{"formula": "HgMoCl6", "sg": "P-1", "xc": "r2SCAN+U+rVV10", "electron mass (at 19° from the normal to the bc plane) [m_e]": 16}
{"formula": "Y2MnCrO6", "sg": "P2_1/c, no. 14", "xc": "r2SCAN+U", "electron mass (along c) [m_e]": 5.8, "electron mass (along b) [m_e]": 6.0, "electron mass (along a) [m_e]": 26}
{"formula": "NaBa2YTe4", "sg": "P2/m, no. 10", "xc": "r2SCAN+rVV10", "electron mass (along b) [m_e]": 0.27, "electron mass (along [101]) [m_e]": 0.30, "electron mass (along [10−1]) [m_e]": 3.4}
{"formula": "SrCuScSe3", "sg": "Cmcm", "xc": "r2SCAN meta-GGA", "electron mass (along a) [m_e]": 0.43, "electron mass (along b) [m_e]": 1.2, "electron mass (along c) [m_e]": 1.4}
{"formula": "Tl5NpS5", "sg": "P-1, no. 2", "xc": "r2SCAN+rVV10", "electron mass (at 20° from [01−1]) [m_e]": 2.0, "electron mass (at 10° from [1−1−1]) [m_e]": 3.6, "electron mass (at 17° from a) [m_e]": 5.1}
{"formula": "Ag2SeF6", "sg": "P4_2/mnm, no. 136", "xc": "r2SCAN meta-GGA", "electron mass (in the ab plane) [m_e]": 1.2}
{"formula": "Tl3LaNd2Te6", "sg": "C2/m, no. 12", "xc": "r2SCAN+rVV10", "electron mass (along a) [m_e]": 0.44, "electron mass (along b) [m_e]": 0.48, "electron mass (normal to the ab plane) [m_e]": 2.6}
{"formula": "orthorhombic Mn3V2O8", "xc": "r2SCAN+U", "electron mass (along c) [m_e]": 5.6, "electron mass (along a) [m_e]": 6.3, "electron mass (along b) [m_e]": 31}
{"formula": "Cs3Nd2DyO6", "sg": "C2/m, no. 12", "xc": "r2SCAN meta-GGA", "electron mass (along b) [m_e]": 0.43, "electron mass (along a) [m_e]": 0.44, "electron mass (normal to the ab plane) [m_e]": 0.72}
{"formula": "Tc2O5F4", "sg": "P2_1/c, no. 14", "xc": "r2SCAN+rVV10", "electron mass (along c) [m_e]": 8.8}
{"formula": "RbK2CdF5", "sg": "Immm, no. 71", "xc": "r2SCAN meta-GGA", "electron mass (along a) [m_e]": 0.54, "electron mass (along c) [m_e]": 0.56, "electron mass (along b) [m_e]": 0.57}
{"formula": "LiIn(SeO4)2", "sg": "C2/m, no. 12", "xc": "r2SCAN meta-GGA", "electron mass (along b) [m_e]": 0.37, "electron mass (at 10° from a) [m_e]": 0.58, "electron mass (at 10° from the normal to the ab plane) [m_e]": 0.72}
{"formula": "SrCoO3", "sg": "P63/mmc", "xc": "r2SCAN+U", "electron mass (in the ab plane) [m_e]": 9.6, "electron mass (along c) [m_e]": 7.0}
{"formula": "Mg2In2SeS4", "sg": "P-3m1, no. 164", "xc": "r2SCAN+rVV10", "electron mass (in the ab plane) [m_e]": 0.20, "electron mass (along c) [m_e]": 0.24}
{"formula": "BaCr2O4", "sg": "Pmmn", "xc": "r2SCAN+U", "electron mass (along a) [m_e]": 0.61, "electron mass (along c) [m_e]": 0.92, "electron mass (along b) [m_e]": 1.9}
{"formula": "body-centered tetragonal ZnO", "xc": "r2SCAN meta-GGA", "electron mass (in the ab plane) [m_e]": 0.23, "electron mass (along c) [m_e]": 0.20, "experiment": "ZnO (P63mc): electron mass 0.28 m_e (single crystal, in the basal plane, bare mass, magnetic field parallel to c, cyclotron resonance); ZnO (wurtzite, P63mc): electron mass 0.28 m_e (along c, 300 K)"}